Q: What does r²SCAN+rVV10 give for K₂Ag₂F₉ (No. 12)?
A: The density is 3.92 g/cm³, the energy above competing phases is 65 meV/atom and the cohesive energy is 3.00 eV/atom.